Within r2SCAN+D3(BJ), ZrS₂ [No. 166] (under biaxial strain of +1% in the (0001) plane) is found to have a volume of 23.3 Å3/atom.